Calculated properties

Task: estimate the hybrid DFT (HSE06) result for tetragonal InMoIr₂ [P4/mmm] (remark: without LO-TO splitting).
Answer: top zone-centre optical mode 253 cm⁻¹